## KAl₃SnP₄ (No. 156), (112̄0) facet
r2SCAN+rVV10 results
workfunction: 4.18 eV

## MgAl₂GeSe₂ (No. 119)
r2SCAN+rVV10 results
V/N: 24.4 Å^3/atom

## sphalerite (ZnS), temperature: 300
DFT-HSE06 results
lattice thermal cond. κ_latt ∥ c (T = 300 K, HSE06, Boltzmann eq.): 35.39 W/m·K
experiment: thermal conductivity 27 W/(m K) (cubic, single crystal, undoped)

## Cs₂Pt₃HfTe₆ (No. 166)
r2SCAN+rVV10 results
rigidity modulus: 12 GPa
Young's modulus: 31 GPa

## Na₂YScS₄ (No. 166)
DFT-r2SCAN results
ΔEf: -2.07 eV atom⁻¹

## CoIrSi₄ (No. 141)
DFT-PBEsol results
ΔEf: -0.56 eV atom⁻¹

## ScReC₂ (No. 194)
DFT-r2SCAN results
ΔEf: -0.45 eV atom⁻¹

## ErIrH₆ (No. 166)
TASK results
remark: 4f levels left out
calculated E_gap: 2.76 eV